{"formula": "LuFe7(PO4)8", "sg": "P1", "xc": "r2SCAN+U", "remark": "the magnetic order is undecided", "largest atomic moment [μB]": 3.86, "magnetisation [T]": 0.08, "lead of parallel spins over the best other order [meV per magnetic atom]": -14.1}
{"formula": "CdSn2As2", "sg": "I41/amd", "xc": "r2SCAN+rVV10", "bulk modulus [GPa]": 53}
{"formula": "Ta2Mo2C3", "sg": "R-3m", "xc": "DFT (r2SCAN)", "volume [Å³ per atom]": 12}
{"formula": "tistarite (Ti2O3)", "xc": "r2SCAN+rVV10", "elongation of the equilibrium shape": 1.12, "flatness of the equilibrium shape": 1, "share of the equilibrium shape on its main form of face [%]": 53, "mean surface energy of the equilibrium shape [J/m²]": 1.634, "formation energy of a 5 nm particle [eV per atom]": -3.088, "sphericity of the equilibrium shape": 0.93}